DFT results

We ran optB88-vdW//r²SCAN+rVV10 on the reaction [C7H17NO2Si]H* + Hf(NMe2)4 → [C7H17NO2Si]Hf(NMe2)3* + HNMe2 (Hf(NMe2)4 = tetrakis(dimethylamido)hafnium) at a full inhibitor layer of (3-aminopropyl)triethoxysilane (bound by APTES + H* → SiC7H18NO2* + C2H6O; 1.7 per nm²), less one molecule per cell, on a-HfO2 with a surface OH coverage of 6.7 per nm² (1.19 nm² supercell) (remark: not checked against measurements; one patch of a glass that a learned potential made; the reference layer relaxed to a lower form) and found that its energy of the transition state with respect to the separated reactants is 0.07 eV, its surface reaction barrier starting from the adsorbed state is 1.70 eV, its final-state energy with products adsorbed, relative to reactants at infinite separation is -0.76 eV and its ΔEr for non-interacting reactants going to non-interacting products is -0.18 eV.